First-principles data

PBEsol ΔSCF on r2SCAN+rVV10 geometries predicts that an F atom (bonded to Si) of intact adsorbed SiF4 on amorphous HfO2 bearing 6.7 fluorine atoms per square nanometer (areal coverage of 0.84 per square nanometer) (remark: not checked against measurements; one small patch, and a learned potential made the glass; the surface is metastable, as it has a lower form; a bond of the surface opens) has a F 1s binding energy minus that of F bonded to Si in gaseous SiF4 of -2.49 eV.
DD-PBE0 on HSE06 geometries predicts that Ni_i in α-Al2O3 (space group R-3c) (charge +2, spin 1, about S6 symmetry, nucleus: O with 4 Al at 1.85 to 1.99 Å, 4.62 Å from the atom with the most spin, mean of 6 alike) has an isotropic hyperfine parameter a for ¹⁷O of -0.56 MHz, a ¹⁷O anisotropic hfi parameter (A∥ − a)/2 of -0.23 MHz, an eQV_zz/h at the ¹⁷O nucleus of 2.42 MHz and a ∫(ρ↑ − ρ↓) dV over the atom's Voronoi cell of 0.002 electrons.
r2SCAN+rVV10 predicts that a lead adatom on iridium (100) (remark: this method missed its lab check on metal adatoms) has an E_ads (vs. isolated atom, negative = bound) of -5.507 eV.
DD-PBE0 on HSE06 geometries gives V_Ga-O_P in zinc-blende GaP (space group F-43m) (charge 0, spin 1, about C3v symmetry, nucleus: Ga with 4 P at 2.36 to 2.37 Å, 4.6 Å from the atom with the most spin, mean of 6 alike) a ∫(ρ↑ − ρ↓) dV over the atom's Voronoi cell of -0.001 electrons.
r²SCAN predicts that P42/nmc tetragonal HfO2, Lu on 6.25% of cation sites, compensating O vacancies on 1.56% of O sites (polar-phase (001) in-plane lattice, ε∥ = -2%, this phase in its lowest-energy epitaxial orientation, single quasirandom Hf30Lu2O63 supercell) (remark: not checked against measurements) has a short lattice constant of the pseudocubic cell of 4.940 angstrom, a pseudocubic lattice parameter bpc, with apc ≤ bpc ≤ cpc of 5.118 angstrom and a longest pseudocubic lattice parameter of 5.149 angstrom.
rev-vdW-DF2//r2SCAN+rVV10 gives the etch step (*Si)3CH + CF3(g) → (*Si)3C• + CHF3(g) (CF3• taking H) on 4H-SiC(000-1) with a single hydrogen atom chemisorbed on each first-layer C atom (simulation box with 0.98 nm² in-plane area) (remark: not checked against measurements; on the hexagonally stacked one of this polytype's two terraces) an E_ads = E(surface + reactant) − E(surface) − E(reactant) of -0.18 eV, an E(separated products) − E(separated reactants) of -0.27 eV, a reaction energy from separated reactants to adsorbed products of -0.58 eV and a desorption energy E_des of the volatile product of 0.31 eV.
TASK predicts that Ga_Si near the SiO2/Al0.25Ga0.75N polar-face interfaces (2.3 Å into amorphous SiO2 from interface 1 (metal-polar Al0.25Ga0.75N(0001)/SiO2), site bonded to 4 O) (remark: one site in one model; one charge is only metastable; involves a charge at which the stack's own anions bond to each other; not converged with the cell's size; the same calculation in HSE06 missed its lab check) has a defect transition level (+1/-1) above EV of Al0.25Ga0.75N of -0.30 eV.
r2SCAN+rVV10 predicts that the W(110)/wz-Al0.67Sc0.33N(0001)/W(110) heterostructure under short-circuit conditions (8 cation planes thick, ordered alloy with zigzag chains of the rarer cation, bcc W strained to fit the film, abrupt single-domain model, with 1/3 N added for each outermost cation at its top interface, polarized toward the top interface, planes counted from the interface that the polarization points away from) (remark: not checked against measurements) has a g(EF) for cation layer 7 of 0.0038 per eV per cation and a g(EF) for cation layer 8 of 0.035 per eV per cation.
HSE06 on r2SCAN geometries gives a Zn atom (bonded to 4 O; 3.67 Å from the defect) at an O vacancy (charge +2; the missing O was bonded to 2 Ga and 1 Zn; nearest metals Ga at 2.0 Å, Ga at 2.4 Å, Zn at 2.9 Å, Ga at 3.0 Å and Zn at 3.7 Å) in non-crystalline Ga-Zn oxide of metal composition Ga:Zn = 2:1 (remark: such values missed their lab check; a learned potential made the glass; includes a lasting rearrangement of the glass; the sign means little, as η is near 1) an electric quadrupole interaction constant C_Q(⁶⁷Zn) of -24.3 MHz.
PBEsol ΔSCF on r2SCAN+rVV10 geometries predicts that a C atom (in C8H19N2Ta; bonded to N and 3 C) of the adsorbed product of the step O-H* + O-Ta(NtBu)(NEt2)2* → (O)2Ta(NtBu)(NEt2)* + HNEt2 (earlier: Ta(NtBu)(NEt2)3 binds at O-H and loses NEt2 as HNEt2) on amorphous InGaZnO4 with 6.9 OH per nm² (coverage 0.86 per nm²) (remark: its lab check passed, but had no case like this; one small patch, and a learned potential made the glass; the surface is metastable, as it has a lower form; the product may have lower forms) has a C 1s BE (vs. E_vac of the adsorbate-free surface, one-point calibration to experiment) of 290.14 eV.
r2SCAN ΔSCF on r2SCAN+rVV10 geometries gives an F atom (in a molecule with no bond to the surface; bonded to Cl) of intact adsorbed ClF3 on α-cristobalite SiO2(101) with 2.4 OSiMe3 and 2.4 OH per nm² (coverage 0.61 per nm²) (remark: not checked against measurements; one of several forms of this termination; at best metastable, as a reacted form is lower; less sure, as electrons probably drifted into a level that the hole pulls down; a charge-transfer final state, so the main line may lie higher) a ΔBE(F 1s) vs. F bonded to Cl at 1.61 Å in ClF3(g) of -2.75 eV and a final-state (screening) part of the F 1s shift (relative to F bonded to Cl in gaseous ClF3, 1.61 Å from its heavy neighbour) of -1.96 eV.
r2SCAN+rVV10 on rev-vdW-DF2 geometries predicts that an ordered monolayer of the alcohol C18H38O (R-OH → RO* + ½ H2, R = octadecyl) on unmodified aluminum (111) (molecular coverage 3.63 nm⁻², 1 per periodic cell) (remark: not checked against measurements; a thicker slab binds a little more weakly) has a reaction energy per molecule relative to the uncoated surface and gas-phase molecules (negative = favorable) of -2.57 eV.
r2SCAN-D4/SMD//B3LYP-D4 gives the aqueous cleavage of the Si-C bond of Si(CH2SiH3)F2-CH2SiH3 (a cluster model of SiC or SiCO) by HF (3 further explicit waters, etchant at 1 mol/L, associative path) (remark: this method missed its lab check) a Gibbs free energy of the product complex relative to the separated reactants at 25 °C of -58.2 kJ/mol.
HSE predicts that a Ge dangling bond (backed by three Si) with N in place of the Ge near the interface of SiO2 on relaxed Si0.75Ge0.25(001) (d_int = 0.6 Å (in Si0.75Ge0.25, from interface #2)) (remark: one site in one model; one charge is only metastable; this method missed its lab check) has a defect transition level (0/-1) above EV of Si0.75Ge0.25 of 1.60 eV, a defect transition level (0/-2) above EV of Si0.75Ge0.25 of 1.42 eV and a defect transition level (-1/-2) above EV of Si0.75Ge0.25 of 1.24 eV.
PBEsol on HSE06 geometries predicts that Pt on Si's site next to Sn on Si's site in diamond cubic Si (space group Fd-3m) (charge +1, spin 1/2, about Cs symmetry, nucleus: Si with 4 Si at 2.35 to 2.36 Å, 3.77 Å from the atom with the most spin) has a ∫(ρ↑ − ρ↓) dV over the atom's Voronoi cell of 0.018 electrons.
LAK ΔSCF on r2SCAN geometries gives a Ga atom (neighbours O at 1.85, 1.87, 1.99 and 2.26 Å; H at 1.57 Å; nearest metal Ga at 3.12 Å; 1.57 Å from the defect) at an O vacancy holding one H (charge -1; as H on metal; the missing O was bonded to 1 In, 2 Ga and 1 Zn; nearest metals Ga at 1.8 Å, Ga at 2.2 Å, In at 2.5 Å, Ga at 3.0 Å and Zn at 3.2 Å) in amorphous mixed oxide of indium, gallium and zinc in the atomic proportions 3:2:1 (remark: not checked against measurements; a learned potential made the glass; it may ionize in a larger cell; metals trap two of the electrons, and in HSE06 such forms are almost never as stable as charge +1; includes a lasting rearrangement of the glass; without the cell's charged background, about 0.2 eV higher per unit of positive charge) a XPS chemical shift ΔEb of the Ga 2p level relative to its mean in the defect-free film of -0.03 eV.
HSE06-D3(BJ)//r2SCAN+rVV10 with a CCSD(T) cluster correction predicts that the reaction N-H* + N-Si(NH2)3* → (N)2Si(NH2)2* + NH3 (condensation; following N-H* + SiCl4 → N-SiCl3* + HCl and then N-SiCl3* + NH3 → N-SiCl2(NH2)* + HCl and then N-SiCl2(NH2)* + NH3 → N-SiCl(NH2)2* + HCl and then N-SiCl(NH2)2* + NH3 → N-Si(NH2)3* + HCl; the grafted Si is bonded to one NH of the surface) on β-Si3N4(0001) with NH2 at 6.0 × 10¹⁴ cm⁻² and NH at 6.0 × 10¹⁴ cm⁻² (simulation box cross-sectional area: 1.50 nm2) (remark: not checked against measurements; a higher saddle may lie on the way) has an activation energy of 2.18 eV.
RPBE on rescaled r2SCAN geometries gives a freestanding [100]-oriented nanowire, 0.94 nm in diameter, of RhSi (space group Pnma) (periodic Rh14Si14 cell of 28 atoms, current parallel to the wire, at 300 K) (remark: not checked against measurements; partly reconstructed from the ideal cut) a ballistic conductance Gb with EF shifted by -0.2 eV of 2.56 G₀, a ballistic conductance Gb with EF shifted by -0.1 eV of 1.31 G₀, a ballistic conductance Gb with EF shifted by +0.1 eV of 2.91 G₀ and a ballistic conductance Gb with EF shifted by +0.2 eV of 1.90 G₀.
r2SCAN + harmonic transition-state theory gives a Si dangling bond (backed by two Si and one O) near the interface of HfO2 on Si(001) (0.4 Å into the Si from interface 1, the upper (001) face of Si against HfO2, total charge 0, reaction: Si-H + H2O → Si-OH + H2) (remark: one path at one site in one model; more than one step, with one saddle converged; only H's modes are counted, with one too many at the saddle; no tunnelling; not checked against measurements) a ratio of reverse rate constants for H and D, kr(H)/kr(D), at 125 °C of 1.5 and a ratio of reverse rate constants for H and D, kr(H)/kr(D), at 400 °C of 1.5.
rev-vdW-DF2 predicts that the band of the bend of CH bonded to two C and two Mo (mixed with the C-C stretch of CH bonded to two C and two Mo; the 6th highest in wavenumber of 7 such; 4 modes per cell) at the reacting site before the step C5H5* → C5H4* + H* (earlier: Cp is adsorbed alone) on Mo(110) (clean) (computational cell 1.1 nm² in area) (remark: such values missed their lab check in r2SCAN+rVV10) has a harmonic band position averaged over modes with intensities as weights of 873 cm⁻¹.
r²SCAN predicts that O on N's site with added H near the interface of Al2O3 on GaN(0001) (6.2 Å into the GaN from its (000-1) nitrogen-face interface with Al2O3 (interface 2)) (remark: one site in one model; the passivant doesn't stay bonded at the defect; not checked against measurements) has an E_bind(H) referenced to H interstitial 5.1 Å deep in GaN, EF at valence-band maximum of GaN, positive for binding of -0.32 eV, an energy to release H into an interstitial site 5.1 Å into GaN, Fermi level mid-gap in GaN of -0.32 eV and a H binding energy, interstitial reference 5.1 Å into the GaN (positive = bound), n-type limit with EF at the GaN CBM of 0.89 eV.
HSE06 on r2SCAN geometries predicts that a Ga atom (bonded to 5 O at 1.86 to 2.00 Å) in non-crystalline In-Ga oxide of metal composition In:Ga = 1:5 (melt-quench model no. 7, without defects) (remark: such values missed their lab check; a learned potential made the glass; the sign means little, as η is near 1) has a ⁷¹Ga quadrupole coupling C_Q (eQV_zz/h) of -16.0 MHz.
PBE0-D3(BJ)//ωB97X-D3(BJ) predicts that the gas-phase dissociation Ge(dmae)2 → Ge(dmae) + dmae (dmae: 2-dimethylaminoethoxo) (remark: not checked against measurements) has a ΔE_diss(0 K) of 3.83 eV.
PBE0-D3(BJ)//ωB97X-D3(BJ) predicts that the reactant complex of the gas-phase protolysis MoF5 + H2O2 → Mo(OOH)F4 + HF (doublet) (remark: not checked against measurements) has an enthalpy change from the free reactants at 298 K of -74.0 kJ/mol.
r2SCAN+rVV10 gives a free-standing (011) slab of monoclinic (P21/c) Hf0.5Zr0.5O2 with 8 cation layers (Hf and Zr on alternate atomic planes, top and bottom surfaces each with 1 × (2 Cl in place of one O) per 38 Å² cell) (remark: not checked against measurements) a surface stress along the 5.11 Å cell edge (tensile positive) of -1.60 N/m, a tension-positive surface stress at right angles to the cell's 5.11 Å side of 1.29 N/m and a magnitude of the shear component of the surface stress along the 5.11 Å axis of 0.40 N/m.
r2SCAN+rVV10 predicts that WS2 (space group P63/mmc) (2H, uniaxial tensile stress along [2-1-10]) has a gap between the layers (at 0% tensile strain) of 3.117 Å, a gap between the layers (at 1% tensile strain) of 3.117 Å, a gap between the layers (at 2.5% tensile strain) of 3.116 Å, a gap between the layers (at 5% tensile strain) of 3.109 Å, a gap between the layers (at 7.5% tensile strain) of 3.100 Å and a gap between the layers (at 10% tensile strain) of 3.089 Å.
r2SCAN on HSE06 geometries gives Mn on Hf's site in HfSiO4 (space group I41/amd) (charge +2, spin 5/2, about Cs symmetry, nucleus: Mn with 6 O at 1.85 to 2.07 Å, part of the defect and with the most spin) (remark: not checked against measurements) a ⁵⁵Mn quadrupole coupling constant CQ of 24.7 MHz.
LAK on r2SCAN geometries predicts that an O atom (neighbours Zn at 1.95 Å (which has 4 O), Ga at 2.15 Å (5 O), In at 2.18 Å (6 O), In at 2.24 Å (6 O); 3.5 Å from the defect) at an O vacancy (charge 0; the missing O was bonded to 2 Ga and 1 Zn; nearest metals Ga at 1.3 Å, Zn at 1.9 Å, Ga at 2.7 Å, Zn at 2.8 Å and In at 3.4 Å) in amorphous mixed oxide of indium, gallium and zinc in the atomic proportions 2:1:2 (remark: such values missed their lab check; a learned potential made the glass; includes a lasting rearrangement of the glass) has a ¹⁷O QCC (C_Q) of -1.96 MHz and an asymmetry ηQ of the quadrupole coupling tensor of 0.73.
HSE gives F on O's site next to Zr on Y's site in cubic Y2O3 (space group Ia-3) (in its lowest form at each charge) (remark: the supercell may bias an open shell's anisotropy; not checked against measurements) a minimum eigenvalue of the elastic dipole tensor P(q = +1), electron chemical potential at the VBM (positive for a defect that expands the host) of -5.1 eV, an elastic dipole tensor, middle principal component, q = +1, EF at VBM, positive if the defect expands the lattice of -1.5 eV and a highest principal component of the elastic dipole tensor, P_max (charge state +1, Fermi level at the valence band maximum, positive for expansion of the host) of 0.3 eV.
r²SCAN gives Bi_Si in sinoite (Si2N2O) (N↑ − N↓ equivalent to 0 μB at q = -1 and 1 μB at q = -2) (remark: it has rearranged away from the named sites; one charge is never the lowest (negative U)) a ΔQ (-1/-2) of 6.23 amu^½ Å and a maximum atomic displacement between charge states -1 and -2 of 0.39 angstrom.
binary-encounter-Bethe (BEB) theory on G0W0 levels//ωB97X-D3(BJ) predicts that gaseous OsCl3 (name: osmium trichloride) (remark: not checked against measurements) has a total electron ionization cross section at 10 eV of 0.0831 Å², a total electron ionization cross section at 12 eV of 0.611 Å², a total electron ionization cross section at 15 eV of 2.60 Å², a total electron ionization cross section at 20 eV of 6.60 Å², a total electron ionization cross section at 30 eV of 11.6 Å² and a total electron ionization cross section at 50 eV of 15.4 Å².
binary-encounter-Bethe (BEB) theory on G0W0 levels//ωB97X-D3(BJ) gives gaseous PI3 (name: phosphorus triiodide) (remark: not checked against measurements) an electron impact energy at maximum σ_ion of 52 eV.